| Crystal | Symmetry | System | Functional | Remark | Formation energy [eV/atom] |
|---|---|---|---|---|---|
| MoRuNi | C2/m | - | r2SCAN+rVV10 | doubtful: it includes the strain energy of another functional's geometry | 0.12 |
| GeBiSbTe4 | R3m, no. 160 | free-standing 2D crystal, layer number N = 1 | rev-vdW-DF2 | - | -0.09 |
| Sc9B3In2Sn | P-3m1 | - | DFT (r2SCAN) | - | -0.57 |
| NbMn | R-3m, no. 166 | - | DFT (LDA) | doubtful: it includes the strain energy of another functional's geometry | 0.35 |